Simulation summary

## Ba2CI2N2(010) slab (space group C2/m), 4.7 Å thick
GGA-PBEsol results
surface energy: 0.24 J/m2

## copper(III) fluoride (space group Im-3), Cd dopant on a Cu site, on 1 of 8 sublattice sites
PBEsol+DMFT results
largest lasting moment of a d shell in the paramagnet: 1.749 μB
largest instantaneous moment of a d shell: 1.815 μB

## zinc hexafluorotitanate (space group P-31c), neutral vacancy on the Ti sublattice, simulation box of 48 atoms
DD-r2SCANH results
calculated gap between filled and empty levels: 5.975 eV
net spin moment of the cell: 4 μB
largest spin moment on one atom: 0.854 μB

## C2HfN2Ti3(11-20) slab (space group R3m), 6.1 Å thick
HSE12 results
work function: 3.25 eV